Simulation summary

[r2SCAN] a-InGaZnO4 (low density, 4.75 g/cc), O atom (bonded to 1 In, 1 Ga and 1 Zn; 3.09 Å from the defect) at interstitial H (charge -1; as H on metal; nearest metals Ga at 1.6 Å, In at 2.6 Å, Zn at 2.7 Å, In at 3.4 Å and Ga at 3.6 Å) (remark: such values missed their lab check; a learned potential made the glass; usually not the lowest form at this charge; the sign means little, as η is near 1): C_Q(¹⁷O) = 5.57 MHz, electric field gradient asymmetry parameter = 0.94